Formula & Case & Theory & Remark & Result \\
\hline
reaction Ir(cod)(Cp)* + O* → Ir(Cp)* + cyclo[CH(O)CH2CH2CHCHCH2CH2CH]* on Ir(211) & cod: 1,5-cyclooctadiene & harmonic transition-state theory on RPBE//rev-vdW-DF2 & the saddle is only one stage's, and another may be higher; the barrier may be far too high, as the path may not begin at the reactant's lowest pose; DFT didn't follow the whole path & log10 of the backward rate constant in s⁻¹ (300 °C, per site at unit coverages) -25.8 \\
CH₃C(CH₂)CH₃* → CH₃C(CH₂)CH₂* + H*, Al/Cu-terminated θ-CuAl₂(101) & - & harmonic transition-state theory on optB88-vdW//rev-vdW-DF2 & the same calculation in rev-vdW-DF2 missed its lab check on barriers; the surface itself rearranges & log10 of the backward rate constant in s⁻¹ (300 °C, per site at unit coverages) 8.4 \\
reaction Ru(C₆H₆)(chd)* → Ru(cyclo[CCHCHCHCHCH])(chd)* + H* on Ru(0001) precovered with 1.3 C₆H₆ per nm² & 1.59 nm² cell, chd: 1,3-cyclohexadiene & harmonic transition-state theory on rev-vdW-DF2 & this method missed its lab check on clean surfaces' barriers; an adsorbate's ring lies on the surface, and has nearly left its metal; the barrier may be too high, as the path starts above the reactants' lowest state & log10 of the backward rate constant in s⁻¹ (300 °C, per site at unit coverages) -13.6 \\
breakup of surface-bound HCOOH into adsorbed HCO and OH fragments on the (321) face of molybdenum already carrying 3.0 (CH₃)₃CN per square nanometer & cell cross-section 1.67 nm^2 & harmonic transition-state theory on rev-vdW-DF2 & this method missed its lab check on clean surfaces' barriers; the layer has a lower arrangement that the search missed; counts from the reactant's rearranged layer; the top may be too high, as its layer is in a higher form than the reactant's; the search may have missed a lower arrangement of the layer & log10 of the backward rate constant in s⁻¹ (300 °C, per site at unit coverages) -7.1 \\
reaction AlCpI2* → AlCpI* + I* on Al-terminated Ni2Al3(10-11) & - & harmonic transition-state theory on r2SCAN+rVV10//rev-vdW-DF2 & the same calculation in rev-vdW-DF2 missed its lab check on barriers & log10 of the backward rate constant in s⁻¹ (300 °C, per site at unit coverages) 7.9; log10 of the reaction probability per collision from the gas (300 °C) 0.0 \\
dissociation of adsorbed Rh(CF₃C(O)CC(CF₃)O) into Rh* and CF₃C(O)CC(CF₃)O* on Rh(100) & - & harmonic transition-state theory on rev-vdW-DF2 & this method missed its lab check on barriers & log10 of the backward rate constant in s⁻¹ (300 °C, per site at unit coverages) 4.5 \\
the reaction SiH3N(C(CH3)(NCH3))(CH3)* → Me-amd* + SiH3* on Ni/Si-terminated NiSi(010) (axes b < a < c) & Me-amd: N,N'-dimethylacetamidinate & harmonic transition-state theory on RPBE//rev-vdW-DF2 & a pose with a barely broken bond is lower; it probably has a faster way to split & log10 of the backward rate constant in s⁻¹ (300 °C, per site at unit coverages) -0.9 \\
elementary step SiICH₂CHCH₂* → CH₂CHCH₂* + SiI* on CoSi₂(110) with mixed Co/Si termination & - & harmonic transition-state theory on RPBE//rev-vdW-DF2 & - & log10 of the backward rate constant in s⁻¹ (300 °C, per site at unit coverages) 2.7 \\